Computed values

## tetragonal PdPtHf4 (P4/mmm, No. 123), [001] axis strained uniaxially by -2.4%
r2SCAN meta-GGA results
average DOS within approximately ±0.2 eV of the Fermi level: 0.500 states/eV per atom
strain energy per atom: 3.379 meV per atom
applied uniaxial stress (σ > 0 for tension): -2.418 GPa

## triclinic Mo2W (P-1, No. 2), +3% equibiaxial strain in (010), other strain components zero
DFT-LDA results
average DOS within approximately ±0.2 eV of the Fermi level: 0.615 states/eV per atom

## Eu2PdPtGe6 (Amm2)
r2SCAN meta-GGA results
average DOS within approximately ±0.2 eV of the Fermi level: 0.500 states/eV per atom
spin polarization around the Fermi energy: 32.35 %
G_VRH: 34.24 GPa
Young's modulus E in the Hill approximation: 91.13 GPa
maximum atom-resolved spin moment: 6.845 μ_B
Hill-averaged Poisson ratio: 0.331

## monoclinic W5TaTi2 (C2/m, No. 12), +1.5% biaxial strain parallel to (001)
AM05 results
average DOS within approximately ±0.2 eV of the Fermi level: 0.915 states/eV per atom

## tetragonal CuMoTi (P4/nmm, No. 129), +1.5% equibiaxial strain in (100), other strain components zero
DFT-LDA results
average DOS within approximately ±0.2 eV of the Fermi level: 0.556 states/eV per atom

## α-Rh2As
HSE06 hybrid DFT results
average DOS within approximately ±0.2 eV of the Fermi level: 0.265 states/eV per atom
average band velocity magnitude at E_F: 10.74 10⁵ m/s

## tetragonal Pd3ScMg2 (P4/mmm, No. 123), [110] axis strained uniaxially by -1.5%
AM05 results
average DOS within approximately ±0.2 eV of the Fermi level: 0.459 states/eV per atom
applied uniaxial stress (σ > 0 for tension): -2.174 GPa

## monoclinic AlAg2 (P21/m, No. 11)
HSE06 hybrid DFT results
average DOS within approximately ±0.2 eV of the Fermi level: 0.200 states/eV per atom

## hexagonal Au2ScHgSi2 (P-6m2, No. 187)
GGA-PBEsol results
average DOS within approximately ±0.2 eV of the Fermi level: 0.312 states/eV per atom

## anti-NiAs-type NbN, at a pressure of 5 GPa
mBEEF results
average DOS within approximately ±0.2 eV of the Fermi level: 0.183 states/eV per atom
average band velocity magnitude at E_F: 4.768 10⁵ m/s

## orthorhombic TaHfB4 (Immm, No. 71)
BEEF-vdW results
average DOS within approximately ±0.2 eV of the Fermi level: 0.237 states/eV per atom

## V6PtCd (Pm-3), on the lattice of V6PtIn
GGA-PBEsol results
remark: doubtful: the average over energy may be far from the value at the Fermi level itself, and can even change the other way
average DOS within approximately ±0.2 eV of the Fermi level: 1.408 states/eV per atom

## cubic SnMoW6 (Pm-3, No. 200)
r2SCAN meta-GGA results
average DOS within approximately ±0.2 eV of the Fermi level: 0.546 states/eV per atom

## tetragonal CoTi2 (I4/mmm, No. 139), at a pressure of 4 GPa
GGA-PBEsol results
average DOS within approximately ±0.2 eV of the Fermi level: 0.860 states/eV per atom
average band velocity magnitude at E_F: 2.768 10⁵ m/s
spin polarization around the Fermi energy: 5.04 %
maximum atom-resolved spin moment: 0.222 μ_B

## ScZrRuCo (P4mm), -2.4% biaxial strain in the (100) plane
optPBE-vdW results
average DOS within approximately ±0.2 eV of the Fermi level: 0.457 states/eV per atom
average band velocity magnitude at E_F: 3.454 10⁵ m/s
strain energy per atom: 19.57 meV per atom
direction-averaged in-plane stress σ_ip (positive for tension): -7.614 GPa

## tetragonal RuMo2W3 (P4/mmm, No. 123)
MS0 results
average DOS within approximately ±0.2 eV of the Fermi level: 0.857 states/eV per atom